Crystal & Case & Functional & Bond length Co–O(phenolic) [angstrom] & d(Co–O_carboxyl) [angstrom] & Shortest Co–Ow bond distance [angstrom] & Longest Co–O(H2O) bond [angstrom] \\
\hline
[Co(C7H4O3)(H2O)4]⁰(aq) & octahedral, quartet, ligand bound by 1 carboxyl O and 1 phenolic O; ligand, in any protonation state: salicylate & B3LYP-D4/C-PCM with no outer waters & 1.971 & 2.037 & 2.157 & 2.200 \\